Simulation summary

Formula & Space group & Theory & Remark & Mixing enthalpy (reference states: Au and Na, both in space group Im$\bar{3}$m) [meV/atom] \\
\hline
Au$_3$Na & Fm$\bar{3}$m & r2SCAN & doubtful: the cell and its end members may not have kept one structure & -179.0 \\